{"formula": "amorphous SiO2 with 4.1 OH per nm²", "case": "reaction Ru(tmm)(CO)3 → Ru(tmm)(CO)2* + CO (Ru(tmm)(CO)3 = tricarbonyl(trimethylenemethane)ruthenium), 1.45 nm² cell", "xc": "HSE06-D3(BJ)//r2SCAN+rVV10", "remark": "r2SCAN+rVV10 missed its lab check on barriers; one patch of a glass that a learned potential made; the adsorbed and transition states count from slightly different forms of the surface; the saddle may be that of another motion; the slab has a lower form", "activation barrier from the adsorbed state [eV]": 1.88}